Calculated properties

Calculations on a carbon–vacancy defect pair ($\mathrm{C_{O}}$–$\mathrm{V_{O}}$) in o-hafnia [No. 29] (defect charge +3, O_3c and O_4c sites, C1 point symmetry) with RPBE at r2SCAN's lattice yield a carbon–oxygen bond distance in the defect center of 1.416 Å.
Calculations on a C atom (bonded to O and Co; one of 2 alike) of intact adsorbed CoCp(CO)2 on bare (111)-oriented aluminum surface (adsorbed at a surface density of 0.91 × 10¹⁴ per cm²) with r2SCAN+rVV10 (remark: partly dissociated, with a bond stretched by over 18%) yield a r(C-O) of 1.16 Å, a r(C-Co) of 1.74 Å and a height z (z = 0 at the top heavy atom of the adsorbate-free surface) of 2.7 Å.
With r2SCAN+rVV10, we obtain for a C atom (in C2CoNO3; bonded to O and Co) of reacted Co(CO)3(NO) (split into C2CoNO3 (on Ir) and CO (on Ir)) on bare Ir(111) (coverage 0.98 per nm²) (remark: other products may be lower) a r(C-O) of 1.14 Å, a r(C-Co) of 1.75 Å and a height z (z = 0 at the top heavy atom of the adsorbate-free surface) of 3.6 Å.
Calculations on a C atom (bonded to O and Mo, and to Pd of the surface; one of 2 alike) of intact adsorbed Mo(CO)6 on bare (111)-oriented palladium surface (adsorbed at a surface density of 0.95 × 10¹⁴ per cm²) with r2SCAN+rVV10 (remark: at best metastable, as a reacted form is lower) yield a r(C-O) of 1.17 Å, a r(C-Mo) of 2.26 Å, a length of the C-Pd bond to the substrate of 1.96 Å and a height z (z = 0 at the top heavy atom of the adsorbate-free surface) of 2.1 Å.
With r2SCAN+rVV10, we obtain for a C atom (in CO; bonded to O, and to W of the surface) of the adsorbed product of the step W(CO)5* → W(CO)4* + CO* (earlier: W(CO)6 dissociates at its bond to CO) on bare W(110) (coverage 0.88 per nm²) (remark: the product may have lower forms) a r(C-O) of 1.15 Å, a length of the C-W bond to the substrate of 2.03 Å and a height z (z = 0 at the top heavy atom of the adsorbate-free surface) of 2.0 Å.
With r2SCAN+rVV10, we obtain for a C atom (in CO; bonded to O, and to 3 Cu of the surface; one of 2 alike) of the adsorbed product of the step Co(C5H5)(CO)* → Co(C5H5)* + CO* (earlier: CoCp(CO)2 dissociates at its bond to CO) on bare (111)-oriented copper surface (adsorbed at a surface density of 1.14 × 10¹⁴ per cm²) (remark: may be in another magnetic state; the product may have lower forms) a r(C-O) of 1.17 Å, a shortest C–Cu bond length to the surface of 2.02 Å, a distance from C to the farthest surface Cu atom bonded to it of 2.03 Å and a height z (z = 0 at the top heavy atom of the adsorbate-free surface) of 1.5 Å.